Computed values

According to DFT (PBEsol), Cd2Hg3STe4 (space group Cm) (-1.6% uniaxial strain along [010]) has an energy relative to the unstrained cell of 1.082 meV/atom and a uniaxial stress, positive in tension of -0.669 GPa.
At the DFT-LDA level, cubic AlN (space group Fm3̄m) (biaxially strained by -3% in the (110) plane, cell otherwise fixed) shows an energy relative to the unstrained cell of 37.22 meV/atom and a mean in-plane stress, positive in tension of -25.68 GPa.